Within SevenNet-0 (machine-learned potential), Ru$_3$Hf$_3$GeSi$_2$ (space group P$\bar{6}$2m, #189) is found to have an elastic constant C44 of 53.79 GPa, a Poisson's ratio (Hill average) of 0.394, a longitudinal speed of sound in a polycrystal of 4.702 km/s, a transverse speed of sound in a polycrystal of 1.964 km/s and an elastic Debye temperature of 261.9 K.
VTe (space group Cmcm, #63) (under uniaxial strain of +2.4% in the [100] direction) was studied in WC, where its largest spin moment on one atom equals 1.811 μB.
Within HSE06 hybrid DFT, SnAsSe (space group Pnna) is found to have a theoretical band gap of 1.9 eV.
Ni$_4$Pt$_4$CoFe$_3$ (space group Pmm2, #25) was studied in PET-OMat-S (machine-learned potential), where its lowest optical phonon at the zone centre (negative if imaginary) equals 72.65 cm⁻¹.